Computed values

According to r2SCAN meta-GGA, CsCl-type PdMg (Pm-3m) ([001] axis strained by +3%, remaining dimensions unchanged) has an average DOS within approximately ±0.2 eV of the Fermi level of 0.402 states/eV per atom and a uniaxial stress (+ tensile, − compressive) of 2.140 GPa.
According to r2SCAN meta-GGA, ordered Ta0.5Nb0.5C (R-3m) (-0.75% [1-100] uniaxial strain) has an average DOS within approximately ±0.2 eV of the Fermi level of 0.320 states/eV per atom and a Fermi velocity averaged over the Fermi surface of 7.874 10⁵ m/s.
At the DFT (PBE) level, FeMnLi2O4 (I-4m2) (+1% [110] uniaxial strain) shows an average DOS within approximately ±0.2 eV of the Fermi level of 0.434 states/eV per atom, an electron spin polarization in an energy window around EF of -42.11 %, a maximum local spin moment of 3.780 Bohr magnetons, a strain energy Es of 0.441 meV per atom and a uniaxial stress (+ tensile, − compressive) of 2.102 GPa.
At the PBE+D3(BJ) level, Sb2Te3 (C2/c) (at 2 GPa) shows an average DOS within approximately ±0.2 eV of the Fermi level of 0.383 states/eV per atom.